compound	symmetry	theory	valence-band effective DOS at 300 K [per cm³]	energy separation to the next valence band of the same spin [eV]	energy offset to the valence-band maximum of the other spin channel [eV]
CuGa2GeO6	P1	r2SCAN	2.5e+20	1.02	0.50
K3CrF6	Fm-3m	r2SCAN+U	3.5e+21	0.00	2.43
Li4SnRuO6	C2	r2SCAN	4.5e+20	2.11	0.56
CsNpGe2Br8	R-3	r2SCAN+rVV10	4.7e+20	0.07	1.27
AgNiCrF6	P-31c	r2SCAN+U	9.9e+20	0.00	0.07
CsNiCoCl6	P312	r2SCAN+U+rVV10	4.8e+20	0.00	0.27
CsGdBeF6	P2_1/m	r2SCAN	1.5e+21	0.00	0.20
LiFeF6	P4_2nm	r2SCAN+U	1.5e+20	0.00	0.25